crystal  system  functional  remark  Eea relative to the bulk conduction-band edge (mean of both sides) [eV]
substrate-free HfO2 film 12 cation layers thick, cut parallel to the (100) plane of the monoclinic P21/c crystal  bare  one-shot HSE06 on r²SCAN+rVV10 orbitals and geometries  not checked against measurements; the k-mesh can miss a band edge  2.90
a free-standing (001) film of 10 cation layers cut from rutile (P42/mnm) TiO2  2×2 cell, with 4 HCl taken up on each face per 84 Å² cell  r²SCAN+rVV10  not checked against measurements; sensitive to the arrangement of H; the k-mesh can miss a band edge  5.79
a free-standing (101) film of 4 cation layers cut from tetragonal (P42/nmc) ZrO2  indexed on a 3.6 × 3.6 × 5.2 Å cell, bare  one-shot HSE06 on r²SCAN+rVV10 orbitals and geometries  not checked against measurements; the k-mesh can miss a band edge  2.52
substrate-free Hf0.5Zr0.5O2 film 6 cation layers thick, cut parallel to the (011) plane of the monoclinic P21/c crystal  Hf and Zr in alternate planes, bare  one-shot HSE06 on r²SCAN+rVV10 orbitals and geometries  not checked against measurements; the k-mesh can miss a band edge  1.59
free-standing θ-Al2O3(010) slab (C2/m) with 10 cation layers  indexed on a 11.8 × 2.9 × 5.6 Å cell, bare  r²SCAN+rVV10  not checked against measurements; the k-mesh can miss a band edge  1.99
free-standing (100) film of 7 cation layers cut from body-centred tetragonal (P42/mnm) AlN  indexed on a 5.3 × 5.3 × 3.1 Å cell, bare  r²SCAN+rVV10  not checked against measurements; the k-mesh can miss a band edge  1.71